{"formula": "Au8Al3", "sg": "R-3c", "case": "Pb substituting for Al (site 3 of 3), 1 in 12", "xc": "optPBE-vdW", "remark": "doubtful: it includes the strain energy of another functional's geometry", "substitution energy [eV]": 1.52}
{"formula": "Al₄GaInAs₆", "sg": "Pm", "case": "Zn(Al) defect (site 2 of 4), substitution level 1/16", "xc": "r2SCAN meta-GGA", "remark": "doubtful", "substitution energy [eV]": 1.24}
{"formula": "Au₈Pd₃", "sg": "C2/m", "case": "Ag(Au) defect (site 3 of 4), substitution level 1/24", "xc": "r2SCAN meta-GGA", "substitution energy [eV]": -0.08}
{"formula": "Cu₃SrO₄", "sg": "Cmmm", "case": "In(Cu) defect (site 1 of 2), substitution level 1/12", "xc": "SevenNet-l3i5 (machine-learned potential)", "substitution energy [eV]": -0.75}
{"formula": "InAu₃Pd", "sg": "C2/c", "case": "Al(In) defect, substitution level 1/6", "xc": "SevenNet-l3i5 (machine-learned potential)", "substitution energy [eV]": -0.34}
{"formula": "4Hc-TaSe₂", "case": "Hf(Ta) defect (site 1 of 2), substitution level 1/16", "xc": "vdW-DF-cx", "remark": "doubtful: it includes the strain energy of another functional's geometry", "substitution energy [eV]": -0.73}
{"formula": "ordered Sn₁.₅Si₁.₅N₄", "sg": "C2", "case": "Al(Si) defect (site 2 of 2), substitution level 1/6", "xc": "DFT (PBEsol)", "substitution energy [eV]": 0.45}
{"formula": "W2TiMoS8", "sg": "Pmm2", "case": "P substituting for S (next to 2 Mo and 1 W), 1 in 32", "xc": "rVV10", "substitution energy [eV]": 1.75}
{"formula": "Ir2Si", "sg": "Pnma", "case": "Sn substituting for Si, 1 in 8", "xc": "r2SCAN+SOC", "remark": "doubtful: it includes the strain energy of another functional's geometry", "substitution energy [eV]": 2.31}
{"formula": "InFe₇N₂", "sg": "Fm3̄m", "case": "Zn(In) defect, substitution level 1/4", "xc": "PET-OMat-S (machine-learned potential)", "substitution energy [eV]": -0.53}
{"formula": "GaZn₃Ag₄Ba₂", "sg": "C222", "case": "Pt(Ag) defect (site 1 of 3), substitution level 1/12", "xc": "r2SCAN meta-GGA", "substitution energy [eV]": -1.19}
{"formula": "YBaBSe₄", "sg": "P2₁/m", "case": "Cl(Se) defect (site 1 of 3), substitution level 1/16", "xc": "mBEEF", "remark": "doubtful: it includes the strain energy of another functional's geometry", "substitution energy [eV]": -0.38}
{"formula": "Zr2Si", "sg": "I4/mcm", "case": "Al substituting for Zr, 1 in 16", "xc": "r2SCAN+SOC", "substitution energy [eV]": 1.41}
{"formula": "InCuAu₂", "sg": "I4̄m2", "case": "Pb(In) defect, substitution level 1/9", "xc": "BEEF-vdW", "remark": "doubtful: it includes the strain energy of another functional's geometry", "substitution energy [eV]": 0.72}
{"formula": "RhMoTaTi", "sg": "F4̄3m", "case": "Cr(Mo) defect, substitution level 1/8", "xc": "HSE06 hybrid DFT", "remark": "doubtful: it includes the strain energy of another functional's geometry", "substitution energy [eV]": 1.33}
{"formula": "Nb₆Mg₃O₁₁", "sg": "P3̄m1", "case": "Er(Mg) defect (4-fold site), substitution level 1/6", "xc": "DFT (PBEsol)", "remark": "doubtful", "substitution energy [eV]": -0.69}